r²SCAN+rVV10 predicts that Ba2ZnCl6 in Pc has a density ρ of 3.80 g cm⁻³, an energy relative to competing phases of 22 meV per atom and a cohesion energy of 4.03 eV/atom.
r²SCAN+rVV10 predicts that CeP2 in No. 14 has a density ρ of 5.22 g cm⁻³, an energy relative to competing phases of -11 meV per atom, a cohesion energy of 5.02 eV/atom and a density of states at the Fermi energy of 0.38 per eV per atom.
r2SCAN meta-GGA gives LuCoNi in No. 74 a density ρ of 11.19 g cm⁻³, an energy relative to competing phases of 37 meV per atom, a cohesion energy of 4.88 eV/atom and a density of states at the Fermi energy of 0.73 per eV per atom.
r2SCAN meta-GGA gives ZrGa3 in I4/mmm a density ρ of 7.25 g cm⁻³, an energy relative to competing phases of 12 meV per atom, a cohesion energy of 4.06 eV/atom and a density of states at the Fermi energy of 0.26 per eV per atom.
r2SCAN meta-GGA gives NpOCl in No. 129 a density ρ of 8.63 g cm⁻³, an energy relative to competing phases of -173 meV per atom and a cohesion energy of 6.01 eV/atom.
r²SCAN+D4 gives ThSiTe in No. 129 a density ρ of 8.01 g cm⁻³, an energy relative to competing phases of 69 meV per atom and a density of states at the Fermi energy of 0.19 per eV per atom. Measurements on it find a density of 7.97 g/cm³ (tetragonal, powder, directly measured).
rev-vdW-DF2 gives Cs2PtTe2 in No. 71 a density ρ of 6.32 g cm⁻³ and an energy relative to competing phases of -50 meV per atom.
r²SCAN+rVV10 gives CaO2 in No. 139 a density ρ of 3.39 g cm⁻³ and a cohesion energy of 4.79 eV/atom. Experiment gives it a density of 3.23 g/cm³.
r2SCAN meta-GGA predicts that YCoGaGe2 in No. 107 has a density ρ of 6.95 g cm⁻³, an energy relative to competing phases of 43 meV per atom, a cohesion energy of 4.38 eV/atom and a density of states at the Fermi energy of 0.29 per eV per atom.
r2SCAN meta-GGA predicts that LaPt3Be2 in P6/mmm has a density ρ of 13.14 g cm⁻³, an energy relative to competing phases of -39 meV per atom, a cohesion energy of 5.78 eV/atom and a density of states at the Fermi energy of 0.30 per eV per atom.
r2SCAN meta-GGA gives CsPbZrF7 in C2/m a density ρ of 5.01 g cm⁻³ and a cohesion energy of 4.98 eV/atom.
r2SCAN meta-GGA predicts that Zn2NF in Pna21 has a density ρ of 5.13 g cm⁻³, an energy relative to competing phases of 13 meV per atom and a cohesion energy of 3.15 eV/atom.
r²SCAN+rVV10 gives cubic ZnIn2S4 a density ρ of 4.72 g cm⁻³, an energy relative to competing phases of -9 meV per atom and a cohesion energy of 3.59 eV/atom. Measurements on ZnIn2S4 (Fd-3m) find a density of 4.74 g/cm³ (spinel, prepared at 40 kbar and 670 K, quenched).
r2SCAN meta-GGA predicts that AgAuBe68 in No. 143 has a density ρ of 2.63 g cm⁻³, an energy relative to competing phases of 26 meV per atom, a cohesion energy of 3.76 eV/atom and a density of states at the Fermi energy of 0.08 per eV per atom.
r2SCAN meta-GGA gives CsAlMo2O8 in No. 164 a density ρ of 3.66 g cm⁻³, an energy relative to competing phases of -21 meV per atom and a cohesion energy of 5.64 eV/atom.
PBE+D3 predicts that GaTiTaO6 in No. 102 has a density ρ of 6.72 g cm⁻³.